DFT-HSE06 gives triclinic GaS2 [P-1, #2] a calculated smallest valence-to-conduction band separation at the same k-point of 2.20 eV.
DFT-HSE06 predicts that kyawthuite (bismuth antimonate) has an enthalpy of formation of -1.34 eV atom⁻¹.
isotropic Eliashberg theory in r²SCAN predicts that hexagonal AlPdPr [P-62m, #189] has a superconducting transition temperature from isotropic Eliashberg theory of 0.9 K.
DFT-HSE06 predicts that hexagonal Sn3Mg2O8 [P63mc, #186] has a calculated energy band gap of 3.96 eV.
r²SCAN+rVV10 predicts that PbNd2Si2Se8 [Cc] (remark: 4f levels left out) has a calculated energy band gap of 1.99 eV.
DFT-r2SCAN predicts that the (100) surface of Ba3Al3N5 [C2/c] has an ionization potential of 1.91 eV.
DFT-PBEsol predicts that tetragonal OsBaSi [P4/nmm, #129] (wavelength: 633, thickness: 10) has a lowest plasma energy Ep over electric-field directions of 1.32 eV, a middle principal plasma frequency normalised by the highest of 1, an optical reflectance for 633 nm light of 31 %, a localized surface plasmon resonance quality factor −ε1/ε2 at 633 nm of 0.00, a L* of 66 and a color coordinate a* of -3.
DFT-r2SCAN predicts that Cd3Mn2Te5 [I-4m2] has a D_calc of 5.35 g/cm3, a signed distance to the hull of all other phases (positive above) of 9 meV/atom and a crystal binding energy relative to isolated atoms of 2.68 eV atom⁻¹.